Simulation summary

Calculations on the S_Ge–V_Ge complex in germanium (Ge) (at the measured lattice, charge -1, spin 1/2, about Cs symmetry, nucleus: Ge with 4 Ge at 2.45 to 2.51 Å, 4.44 Å from the atom with the most spin, mean of 2 alike) with r²SCAN on HSE06 geometries (remark: probably depends on the cell's size; sensitive to the k-mesh; the isotropic part lacks core polarization) yield an isotropic ⁷³Ge hyperfine constant of -8.48 MHz and an anisotropic ⁷³Ge hyperfine coupling constant b (A∥ = a + 2b) of -0.90 MHz.